Calculated properties

a mean-field microkinetic model on rev-vdW-DF2 (worse than guessing on published processes) run on thermal ALD of Rh on Rh(111) from Rh(C2H4)2(acac), then AlH3(N(CH3)3), doses: 10 Pa for 2 s then 100 Pa for 10 s, with 5 s purges, acac: acetylacetonate (remark: this model missed its lab check; the model has no sink for the precursor's carbon, so any that stays limits growth; the cycles deposit an excess of the co-reactant's metal, with solid RhAl favoured; the co-reactant alone keeps depositing its own metal) finished: net Rh growth per cycle (200 °C) = 0.012 atoms/nm²